DFT results

MACE-MPA-0 (machine-learned potential) predicts that an Ag substitutional on Si in stannite Cu2HgSiTe4 (I-42m) (sublattice concentration 1/5) has a ΔE_sub of 0.69 eV. rVV10 predicts that Nb substituting for Zr (site 3 of 3) in Zr3SSe3Te2 (P3m1) (1 in 12) has a ΔE_sub of 2.25 eV. vdW-DF predicts that Ga substituting for Sn in CaSnF6 (Fm-3m) (1 in 4) (remark: doubtful: it includes the strain energy of another functional's geometry) has a ΔE_sub of 2.29 eV. PET-OMat-S+D3(BJ) (machine-learned potential) gives a Li substitutional on Zn in CdHgZnS3 (P1) (sublattice concentration 1/4) a ΔE_sub of -0.35 eV. PET-OMAD-S (machine-learned potential) gives Ca substituting for Sn in Au5Sn (R32) (1 in 4) a ΔE_sub of -1.69 eV. r2SCAN gives Ga substituting for Si in Pt3Si (Pnma) (1 in 8) a ΔE_sub of 0.36 eV. r2SCAN+rVV10 gives a Fe substitutional on Mo (site 2 of 4) in W3Mo5 (P4mm) (sublattice concentration 1/20) a ΔE_sub of 0.74 eV. PBEsol gives a Ta substitutional on Zr in CaZrMn4Si4 (P4/mmm) (sublattice concentration 1/4) a ΔE_sub of 1.59 eV. r2SCAN+rVV10 predicts that a S substitutional on Br (next to 2 Mg and 1 Ni) in Mg2NiBr6 (C2/m) (sublattice concentration 1/18) has a ΔE_sub of 2.17 eV. PBEsol gives a Pb substitutional on Ir in TaIrSi (Pnma) (sublattice concentration 1/8) a ΔE_sub of 6.04 eV. r2SCAN gives an Al substitutional on Ga in La2GaTe (Cmcm) (sublattice concentration 1/8) a ΔE_sub of 0.49 eV. HSE06 predicts that an In substitutional on Ag in AgSn5 (Fmmm) (sublattice concentration 1/4) has a ΔE_sub of 0.14 eV. HSE06 predicts that a Na substitutional on In in rock-salt InSe (sublattice concentration 1/16) (remark: doubtful: it includes the strain energy of another functional's geometry) has a ΔE_sub of -1.64 eV. PBEsol predicts that an As substitutional on Ge (next to 4 Ni, 4 Pd and 1 Ti) in TiPdNi2Ge2 (P4mm) (sublattice concentration 1/8) has a ΔE_sub of -0.24 eV. r2SCAN gives a W substitutional on Mo in MoVSe2Te2 (P3m1) (sublattice concentration 1/4) (remark: doubtful: it includes the strain energy of another functional's geometry) a ΔE_sub of 0.53 eV. PBEsol predicts that a Cl substitutional on O (site 4 of 8) in Mg3Cd2Zn3O8 (Cm) (sublattice concentration 1/16) has a ΔE_sub of 2.70 eV. r2SCAN gives an As substitutional on Ge in Au3Cu2Ge (P4/mmm) (sublattice concentration 1/4) (remark: doubtful) a ΔE_sub of 0.18 eV. MACE-MPA-0+D3(BJ) (machine-learned potential) predicts that a Cd substitutional on Ag in AgIBr2 (C2/m) (sublattice concentration 1/8) has a ΔE_sub of -1.15 eV. HSE06 predicts that K substituting for Rb in RbAuTe (P63/mmc) (1 in 8) (remark: doubtful: it includes the strain energy of another functional's geometry) has a ΔE_sub of 0.03 eV. HSE06 gives Sr substituting for La in CaLa2Pd3 (P4/mmm) (1 in 8) a ΔE_sub of 0.37 eV. r2SCAN gives a Te substitutional on Sb (next to 3 Ga and 1 In) in InGa7P6Sb2 (Pm) (sublattice concentration 1/4) (remark: doubtful) a ΔE_sub of 0.41 eV. HSE06 gives a Co substitutional on Ru in Ba3Ru2NiO9 (P-3m1) (sublattice concentration 1/4) (remark: not the ground state) a ΔE_sub of 2.52 eV. PBEsol predicts that a Ti substitutional on Ta (site 1 of 2) in 6R-TaSe2 (sublattice concentration 1/8) (remark: doubtful: it includes the strain energy of another functional's geometry) has a ΔE_sub of -1.01 eV. BEEF-vdW gives an In substitutional on Mo (3-fold site) in HfMoCN (P31m) (sublattice concentration 1/9) (remark: doubtful: it includes the strain energy of another functional's geometry) a ΔE_sub of 1.90 eV.